Computed values

Mg3SSe2 in #71
functional: LDA+SOC
computed smallest direct gap: 1.850 eV

Cu6SnMoSe4S4 in Imm2
functional: r2SCAN50
computed smallest direct gap: 4.293 eV